DFT results

When Y6BiSe5(010) (C2/m) (12.3 Å thick) is calculated with DFT-HSE06, the electron work function is 2.68 eV.
We ran r2SCAN+rVV10 on a Mn-on-Au substitution (Mn(Au)) in NbAu2 (P6/mmm) (1/18 substitution) (remark: doubtful) and found that its total spin moment ms of the cell is 3.029 μB.
When In2Te (P-3m1) is calculated with DFT-PBEsol, the theoretical VBM–CBM gap is 0.00 eV.
When a neutral Zr monovacancy (V(Zr)) in Ra2ZrSnO6 (Fm-3m) (supercell of 40 atoms) is calculated with r2SCAN+SOC (remark: doubtful: the moment doesn't fit the electron count, so bands are partly filled on this k-mesh), the theoretical maximum bandgap in the neighbourhood of the Fermi energy is 4.193 eV and the theoretical gap between the highest occupied and lowest unoccupied levels is 0.000 eV.
When CaCuSb(11-20) (P6_3/mmc) (6.6 Å thick) is calculated with DFT-r2SCAN, the average nearest-neighbor distance is 2.693 Å, the film thickness measured between the outermost atomic centers is 4.808 Å and the smallest interatomic separation is 2.476 Å.
When Cd substituting for Ag in Ba2AgZn4Al3 (P-4m2) (1 in 4) is calculated with DFT-PBEsol, the substitution energy E_sub is -0.04 eV.
When Ti3SiGe5 (C2) is calculated with PET-MAD-S 1.6 (machine-learned potential), the G_VRH is 76.18 GPa, the E_VRH is 185.5 GPa, the highest Γ-point phonon frequency of the simulation cell is 319.6 cm⁻¹, the alloy formation enthalpy from the P6222 parent compounds TiSi2 and TiGe2 is 10.67 meV/atom, the polycrystalline Poisson's ratio ν (Hill average) is 0.217 and the longitudinal sound speed in the polycrystalline material is 5.753 km/s.
We ran HSEsol on Ba2N2F(010) (C2/c) (6.2 Å thick) and found that its theoretical VBM–CBM gap is 0.00 eV.
We ran DFT-r2SCAN on an Ir-on-Cu substitution (Ir(Cu)) in delafossite CuAlO2 (R-3m) (1/16 substitution) (remark: doubtful) and found that its largest local spin magnetic moment μ_spin is 0.940 μB.
We ran SevenNet-l3i5 (machine-learned potential) on a neutral In monovacancy (V(In)) in Nb4InSiC2 (P-6m2) (32-atom supercell, referenced to the pure elements) and found that its defect formation energy is 1.77 eV.
When ordered Ba0.5Sr0.5Al2O4 (P1) is calculated with GAM, the G_VRH is 38.32 GPa, the E_VRH is 99.86 GPa, the highest Γ-point phonon frequency of the simulation cell is 886.2 cm⁻¹, the polycrystalline Poisson's ratio ν (Hill average) is 0.303, the longitudinal sound speed in the polycrystalline material is 6.079 km/s and the polycrystalline transverse sound velocity is 3.233 km/s.
We ran BEEF-vdW on Au substituting for Rh (next to 8 Mg and 4 Rh) in Mg2WRh3 (P4/mmm) (1 in 12) and found that its substitution energy E_sub is -0.28 eV.
When a neutral Ru vacancy in Zr4RuPd (P4/mmm) (24-atom cell, from the pure elements) is calculated with GAM, the defect formation energy is 2.94 eV.
We ran DFT-r2SCAN on Pd2Ge3(001) (Pnma) (6.3 Å thick) and found that its electron work function is 4.49 eV.
We ran DFT-PBEsol on the (100) surface of FrNa2Bi (Pmmn) (8.2 Å film) and found that its E_surf is 0.33 J m⁻².
We ran DFT-PBEsol on a neutral Nb monovacancy (V(Nb)) (site 1 of 3) in Nb5Ru (P4/mmm) (Nb-rich limit, 24-atom supercell) and found that its defect formation energy is 3.34 eV.
When a C-on-B substitution (C(B)) in YPt6B2 (P-31m) (1/6 substitution) is calculated with DFT-HSE06, the electronic DOS in a window of about ±0.4 eV centered on the Fermi energy is 0.247 states/eV per atom.
When IrS2 (Pnma) is measured, the formation enthalpy is -138 kJ/mol. We ran DFT-r2SCAN on pyrite-type IrS2 and found that its formation energy from the elements is -0.42 eV per atom.
We ran DFT-PBEsol on a neutral Mo monovacancy (V(Mo)) (site 1 of 5) in WMo14Al (P4/mmm) (32-atom supercell, referenced to the pure elements) and found that its defect formation energy is 4.08 eV.
When an Ag-on-Mg substitution (Ag(Mg)) in BaMgBiF (P4/nmm) (1/8 substitution) is calculated with DFT-HSE06 (remark: doubtful), the total spin moment ms of the cell is 1 μB.
When HfAu4Ga (Cmmm) is calculated with SevenNet-l3i5 (machine-learned potential) (remark: without LO-TO splitting), the highest optical phonon frequency at Γ is 132 cm⁻¹.
We ran DFT-PBEsol on a Rh-on-Zn substitution (Rh(Zn)) in gahnite (ZnAl2O4) (1/8 substitution) and found that its total spin moment ms of the cell is 3 μB and its largest local spin magnetic moment μ_spin is 2.100 μB.
When Pd13In3 (Amm2) is calculated with DFT-PBEsol, the electronic DOS in a window of about ±0.4 eV centered on the Fermi energy is 0.854 states/eV per atom.
We ran HISS+SOC on Bi substituting for Ti (6-fold site) in Ti4ZnN3 (P63/mmc) (12.5% Bi) and found that its electronic DOS in a window of about ±0.4 eV centered on the Fermi energy is 0.300 states/eV per atom.
We ran HSEsol on a Zn-on-Al substitution (Zn(Al)) (6-fold site) in Ti6Al7 (R-3m) (1/28 substitution) and found that its electronic DOS in a window of about ±0.4 eV centered on the Fermi energy is 0.402 states/eV per atom.
We ran DFT (LDA) on Au4Si(001) (C222_1) (11.7 Å thick) and found that its electron work function is 5.27 eV.
We ran r2SCAN-L on Y substituting for Sr in SrAg5 (F-43m) (1 in 4) (remark: doubtful: it includes the strain energy of another functional's geometry) and found that its substitution energy E_sub is 0.10 eV.
We ran DFT-r2SCAN on a neutral Mn monovacancy (V(Mn)) in MoMnF5 (C2/c) (supercell of 28 atoms) and found that its total spin moment ms of the cell is 5 μB and its largest local spin magnetic moment μ_spin is 4.586 μB.
When Zr4NiCu (I422) is calculated with MACE-MPA-0 (machine-learned potential), the formation energy from the elements is -0.21 eV per atom.
We ran DFT-PBEsol on a Zr-on-Ti substitution (Zr(Ti)) (site 2 of 3) in Ti5Al2N3 (R-3m) (1/20 substitution) and found that its electronic DOS in a window of about ±0.4 eV centered on the Fermi energy is 0.448 states/eV per atom.
We ran DFT-r2SCAN on a Pt-on-Rh substitution (Pt(Rh)) in RhSi2 (C2/m) (1/12 substitution) and found that its substitution energy E_sub is 0.14 eV.
When a sheet of TiSn3S8 (P2/m) (1 layer) is calculated with r2SCAN+D3(BJ), the formation energy from the elements is -0.72 eV per atom.